First-principles data

Formula, Space group, Case, Functional, Remark, Result
Mg2ZnSeS2, "Cmc21, no. 36", S vacancy (V_S), DD-RSH-CAM, -, (0/+2) level relative to the valence band maximum 2.55 eV; (0/+2) level's depth below the conduction band minimum 2.14 eV; (-1/0) level relative to the valence band maximum 4.38 eV; (-1/0) level's depth below the conduction band minimum 0.31 eV
Hg2P2Se6, "C2/c, no. 15", interstitial H atom (H_i), r²SCAN+rVV10 with HSE06 band edges, -, (-1/+1) level relative to the valence band maximum 1.28 eV; (-1/+1) level's depth below the conduction band minimum 0.61 eV
Al2Mo3O12, "Pbcn, no. 60", interstitial H atom (H_i), DD-RSH-CAM, -, (0/+1) level relative to the valence band maximum 4.86 eV; (0/+1) level's depth below the conduction band minimum 2.61 eV; (-1/0) level relative to the valence band maximum 7.15 eV; (-1/0) level's depth below the conduction band minimum 0.32 eV
alpha-quartz SiO2, -, substitutional C on the Si site next to an interstitial Cu atom (C_Si–Cu_i), PBE0, the host may rearrange around C_Si–Cu_i(-1); C_Si–Cu_i can rearrange into a lower defect, (-1/0) level relative to the valence band maximum 5.59 eV
Al4SnO7, Pmn21, interstitial Al, DD-RSH-CAM, further charges may be stable, (+2/+3) level relative to the valence band maximum 2.22 eV; (+2/+3) level's depth below the conduction band minimum 4.00 eV; (+1/+2) level relative to the valence band maximum 3.30 eV; (+1/+2) level's depth below the conduction band minimum 2.92 eV
α-Bi2O3, -, "substitutional Pb on the Bi site (Pb_Bi), site 4e at 0.02 0.18 0.36", r²SCAN with HSE06 band edges, -, (-1/+1) level relative to the valence band maximum 0.88 eV; (-1/+1) level's depth below the conduction band minimum 2.49 eV
Ge(TeO3)2, "P21/c, no. 14", "O vacancy (V_O), site 4e at 0.19 0.09 0.24", DD-RSH-CAM, -, (+1/+2) level relative to the valence band maximum 3.10 eV; (+1/+2) level's depth below the conduction band minimum 3.73 eV; (0/+1) level relative to the valence band maximum 3.42 eV; (0/+1) level's depth below the conduction band minimum 3.40 eV
YF3, P-3c1, interstitial F, r²SCAN with HSE06 band edges, -, (0/+1) level relative to the valence band maximum 0.82 eV; (0/+1) level's depth below the conduction band minimum 9.20 eV; (-1/0) level relative to the valence band maximum 2.35 eV; (-1/0) level's depth below the conduction band minimum 7.67 eV
CuAlSnSe4, "I-4, no. 82", substitutional Mg on the Cu site (Mg_Cu), r²SCAN+rVV10 with HSE06 band edges, -, (-1/+1) level relative to the valence band maximum 1.39 eV; (-1/+1) level's depth below the conduction band minimum 0.20 eV
ZnSe, -, Zn vacancy next to an interstitial H atom (V_Zn–H_i), hybrid DFT (HSE06), the host may rearrange around v_Zn–H_i(+1), (-1/+1) level relative to the valence band maximum 0.29 eV; (-1/+1) level's depth below the conduction band minimum 2.13 eV
monoclinic SiAs, C2/m, "Si vacancy, site 4i at 0.37 0 0.59", r²SCAN+rVV10 with HSE06 band edges, further charges may be stable, (-1/0) level relative to the valence band maximum 0.61 eV; (-1/0) level's depth below the conduction band minimum 0.91 eV; (-2/-1) level relative to the valence band maximum 0.79 eV; (-2/-1) level's depth below the conduction band minimum 0.73 eV
ZnGa2GeN4, "I-42m, no. 121", N vacancy (V_N), DD-RSH-CAM, further charges may be stable, (+1/+3) level relative to the valence band maximum 0.69 eV; (+1/+3) level's depth below the conduction band minimum 2.75 eV; (0/+1) level relative to the valence band maximum 3.17 eV; (0/+1) level's depth below the conduction band minimum 0.26 eV
γ-Ge3N4, Fd-3m, O on N's site, r²SCAN with HSE06 band edges, further charges may be stable, (-1/+1) level relative to the valence band maximum 3.40 eV; (-1/+1) level's depth below the conduction band minimum 0.04 eV
α-Al2O3, R-3c, Ca on Al's site next to interstitial Cu, hybrid DFT (HSE06), Ca_Al–Cu_i(+3) may not be converged, (+2/+3) level relative to the valence band maximum 0.23 eV; (+2/+3) level's depth below the conduction band minimum 7.87 eV
CaMg3SiN4, "I41/a, no. 88", "Ca on the Mg site (Ca_Mg), site 16f at 0.01 0.38 0.32", r²SCAN with HSE06 band edges, -, (0/+1) level relative to the valence band maximum 0.46 eV; (0/+1) level's depth below the conduction band minimum 3.25 eV
Au2(Se2O5)(SeO3)2, "C2/c, no. 15", interstitial Cu atom (Cu_i), hybrid DFT (HSE06), -, (+1/+2) level relative to the valence band maximum 1.10 eV; (+1/+2) level's depth below the conduction band minimum 1.88 eV; (0/+1) level relative to the valence band maximum 2.11 eV; (0/+1) level's depth below the conduction band minimum 0.87 eV; (-1/0) level relative to the valence band maximum 2.92 eV; (-1/0) level's depth below the conduction band minimum 0.06 eV
As2SO6, P21212, As vacancy, hybrid DFT (HSE06), further charges may be stable, (-1/+1) level relative to the valence band maximum 1.27 eV; (-1/+1) level's depth below the conduction band minimum 4.53 eV; (-3/-1) level relative to the valence band maximum 2.37 eV; (-3/-1) level's depth below the conduction band minimum 3.42 eV
Hf2ON2, "P1, no. 1", Hf self-interstitial (Hf_i), r²SCAN with HSE06 band edges, further charges may be stable, (+3/+4) level relative to the valence band maximum 1.76 eV; (+3/+4) level's depth below the conduction band minimum 1.41 eV; (+2/+3) level relative to the valence band maximum 2.11 eV; (+2/+3) level's depth below the conduction band minimum 1.05 eV; (+1/+2) level relative to the valence band maximum 2.69 eV; (+1/+2) level's depth below the conduction band minimum 0.47 eV
SbAs3Te6, "P21/m, no. 11", "As vacancy (V_As), site 2e at 0.58 0.25 0.63", hybrid DFT (HSE06), -, (-3/+1) level relative to the valence band maximum 0.41 eV; (-3/+1) level's depth below the conduction band minimum 0.26 eV
Si2ON2, Cmc21, B on N's site, hybrid DFT (HSE06), further charges may be stable, (+2/+4) level relative to the valence band maximum 0.46 eV; (+2/+4) level's depth below the conduction band minimum 6.13 eV; (0/+2) level relative to the valence band maximum 0.66 eV; (0/+2) level's depth below the conduction band minimum 5.92 eV; (-1/0) level relative to the valence band maximum 3.18 eV; (-1/0) level's depth below the conduction band minimum 3.40 eV
Y4N2S3, "Pnnm, no. 58", N vacancy (V_N), r²SCAN with HSE06 band edges, further charges may be stable, (+2/+3) level relative to the valence band maximum 1.25 eV; (+2/+3) level's depth below the conduction band minimum 0.88 eV; (+1/+2) level relative to the valence band maximum 2.04 eV; (+1/+2) level's depth below the conduction band minimum 0.09 eV
ordered PbZr0.4Ti0.6O3, "Pmm2, no. 25", "O vacancy (V_O), site 2h at 0.5 0.1 0.89", r²SCAN with HSE06 band edges, further charges may be stable, (0/+2) level relative to the valence band maximum 2.76 eV; (0/+2) level's depth below the conduction band minimum 0.60 eV
Pd(NO3)2, "P21/c, no. 14", "substitutional Cl on the O site (Cl_O), site 4e at 0.03 0.19 0.21", r²SCAN+rVV10 with HSE06 band edges, -, (0/+1) level relative to the valence band maximum 0.87 eV; (0/+1) level's depth below the conduction band minimum 2.67 eV; (-1/0) level relative to the valence band maximum 2.25 eV; (-1/0) level's depth below the conduction band minimum 1.29 eV
chalcopyrite CuGaTe2, "I-42d, no. 122", Te on the Ga site (Te_Ga), r²SCAN+rVV10 with HSE06 band edges, -, (-3/-2) level relative to the valence band maximum 1.30 eV; (-3/-2) level's depth below the conduction band minimum 0.09 eV